First-principles data

Q: What does DFT (PBE) give for ordered PbHf₀.₅Zr₀.₅O₃ (P4/mmm) (lattice fixed to that of Pb₂HfTiO₆)?
A: The mean distance to the nearest neighbour is 2.202 Å and the mean distance from the Zr site to its 6 nearest neighbours is 2.038 Å.

Q: What does DFT (PBEsol) give for ordered KTa₀.₅Nb₀.₅O₃ (P4/mmm) (strained +1.8% in shear between [001] and [100]) (remark: doubtful)?
A: The hole mass (harmonic mean over directions) is 1.450 m_e.